{"compound": "wurtzite GaN", "system": "Ca–Si defect pair (Ca_Ga–Si_Ga), charge +1, spin 1/2, about C1 symmetry, nucleus: Ga with 4 N at 1.94 to 1.95 Å, 3.38 Å from the atom with the most spin", "method": "HSE06", "remark": "the isotropic part lacks core polarization", "isotropic ⁶⁹Ga hyperfine coupling a [MHz]": -11.5, "axial ⁶⁹Ga hyperfine coupling b (A∥ = a + 2b) [MHz]": 0.54}
{"compound": "β-Ga2O3", "space_group": "C2/m", "system": "F on O's site next to Li on Ga's site, charge +1, spin 1, on the Ga site with 4 O at a mean 1.84 Å and the O site with 3 Ga at a mean 1.91 Å, about Cs symmetry, nucleus: Ga with 6 O at 1.93 to 2.07 Å, 2.01 Å from the atom with the most spin, mean of 2 alike", "method": "PBEsol on HSE06 geometries", "remark": "the isotropic part lacks core polarization", "isotropic ⁶⁹Ga hyperfine coupling a [MHz]": -29.2, "axial ⁶⁹Ga hyperfine coupling b (A∥ = a + 2b) [MHz]": -0.27}